Computed values

pristine ruthenium (0001) substrate, C atom (bonded to 3 H and C) of intact adsorbed BuSH, coverage 0.99 × 10¹⁴ cm⁻² by PBEsol ΔSCF on r2SCAN+rVV10 geometries (remark: its lab check passed, but had no case like this; at best metastable, as a reacted form is lower; the hole is probably overscreened in this small cell) -> C 1s BE (vs. EF, one-point calibration to experiment) 284.66 eV
amorphous indium gallium zinc oxide with an atomic ratio of In:Ga:Zn = 1:1:4, Ga atom (bonded to 4 O; 3.56 Å from the defect) at interstitial H (charge -1; as H on metal; nearest metals Zn at 1.7 Å, In at 1.9 Å, Zn at 2.5 Å, In at 2.9 Å and Zn at 3.2 Å) by HSE06 on r2SCAN geometries (remark: such values missed their lab check; a learned potential made the glass; usually not the lowest form at this charge) -> ⁷¹Ga C_Q 12.4 MHz
B-Ta2O5 (space group C2/c, No. 15), Al interstitial by r2SCAN meta-GGA -> aluminum Bader net charge at a total defect charge of +3 2.60 e
amorphous indium gallium zinc oxide with an atomic ratio of In:Ga:Zn = 2:2:1, In atom (bonded to 6 O at 2.10 to 2.55 Å), non-defective cell, melt-quench realization 7 by LAK on r2SCAN geometries (remark: such values missed their lab check, which had only other elements; a learned potential made the glass; the sign means little, as η is near 1) -> ¹¹⁵In C_Q -148 MHz
SiH3OCH(CH3)2* dissociation into SiH2OCH(CH3)2* and H* on the Si-terminated C49-TiSi2(021) surface (a < c < b) by r2SCAN+rVV10//rev-vdW-DF2 (remark: not checked against measurements) -> ΔE_rxn (species adsorbed separately) -1.13 eV
InGaZnO4 quenched into the amorphous state at 3 K ps⁻¹, H atom (neighbours Zn at 1.69 Å (which has 3 O), Zn at 1.87 Å (4 O), In at 2.18 Å (5 O); nearest O at 2.42 and 2.58 Å) at interstitial H (charge -1; as H on metal; nearest metals Zn at 1.7 Å, Zn at 1.9 Å, In at 2.2 Å, Ga at 2.7 Å and Ga at 3.1 Å) by r2SCAN meta-GGA (remark: such values missed their lab check, which had only other elements; a learned potential made the glass; usually not the lowest form at this charge; includes a lasting rearrangement of the glass) -> NQCC C_Q for ²H 0.041 MHz, EFG asymmetry parameter η 0.73
amorphous indium gallium zinc oxide with an atomic ratio of In:Ga:Zn = 3:1:1, O atom (neighbours In at 2.14 Å (which has 6 O), In at 2.18 Å (5 O), In at 2.18 Å (6 O), In at 2.21 Å (5 O)), quenched structure 1, no defects, broadening of 1 eV, energy axis shifted so the ZnO peak matches experiment by r2SCAN with half a core hole (remark: such values missed their lab check; a learned potential made the glass) -> O K-edge XANES onset energy at σ = 0.25 Mb 531.49 eV, O K-edge XAS centroid (528–548 eV) 538.56 eV, O K-edge XAS peak position (1st of 2 peaks) 533.5 eV, energy of the 2nd of 2 maxima in the oxygen K-edge X-ray absorption spectrum 539.2 eV
NH2 on freestanding 1L-WS2, undissociated, 0.72 molecules/nm² by RPBE-D3//r2SCAN+rVV10 (remark: not checked against measurements) -> E_slab+ads − E_slab − E_ads,free -0.19 eV